## ErCoSi [Pnma]
r2SCAN results
K0: 108 GPa

## Li7I6Br [R3], temperature: 300
Boltzmann equation in PET-MAD, on a structure that the potential relaxed and DFT didn't results
mode-averaged relative phonon linewidth ⟨Γ/ω⟩ (MLFF + BTE, 300 K): 3.90 %

## La2O4 [C2/m, No. 12]
r2SCAN, quasi-harmonic to first order results
thermal expansion coefficient along the c axis at 300 K calculated with r2SCAN: 16.0 ppm/°C

## NiZnCu2O4 [P2/c, No. 13]
r2SCAN+U results
calculated bandgap energy: 0.86 eV